CsRbCd2SbAs [Imm2, orthorhombic] | r2SCAN meta-GGA | volume: 33.7 Å³/atom
Sr2ZrAlO6 [Fm-3m, cubic], W_Zr, 1-in-4 replacement | DFT-LDA (remark: doubtful: it includes the strain energy of another functional's geometry) | substitution energy: -1.25 eV
Sn3Ge2Si3 [P3m1, trigonal], Vac_Ge⁰ (next to 4 Si), vs. pure elements, 32 atoms/cell | r2SCAN+SOC (remark: doubtful: it includes the strain energy of another functional's geometry) | formation energy: 1.72 eV
Y8Ge3PS4 [R-3m], neutral S-on-Ge antisite, 32-atom cell | DFT (PBEsol) | density of states within about 0.4 eV of the Fermi level: 0.274 states/eV per atom
SrSnS2 [Pmn21, orthorhombic], (1 1 0) surface, slab thickness = 11.7 Å | optB86b-vdW (remark: doubtful: it includes the strain energy of another functional's geometry) | surface energy: 0.89 J/m2
Ti3Cu2O [P4132, cubic], (0 0 1) surface, slab thickness = 6.6 Å | DFT (PBEsol) | work function: 3.91 eV
Ca6GaAl, (100) film, thickness ≈ 13 Å, indexed as {110} in the underlying tetragonal cell, In substituted for the outermost Al | HISS+SOC | work function: 3.02 eV
V5Se2S2 [C2/m] | MACE-MPA-0 (machine-learned potential) | volume: 14.9 Å³/atom
BaScCuTe3 [P21/m], (110) surface, 7.6 Å film | r2SCAN+D3(BJ)-ATM+SOC (remark: doubtful: it includes the strain energy of another functional's geometry) | surface energy: 0.53 J/m2
Ta3W2Mo [Cmmm], (010) surface, 6.8 Å film | r2SCAN+SOC | density of states within about 0.2 eV of the Fermi level: 0.933 states/eV per atom
Ti6GeSi2 [P31m, trigonal] | r2SCAN-L | density of states within about 0.4 eV of the Fermi level: 0.688 states/eV per atom
CaYPd6 [P4/mmm, tetragonal], Vac_Y⁰, vs. pure elements, 32 atoms/cell | HSE06 hybrid DFT (remark: doubtful: it includes the strain energy of another functional's geometry) | formation energy: 5.72 eV